{"compound": "theta-aluminium oxide (100)", "system": "thickness t = 5.7 Å", "method": "LDA", "specific surface energy [J/m2]": 0.86, "experimental value": "Al2O3 (phase not stated): mean surface energy = 0.905 J/m² (face)"}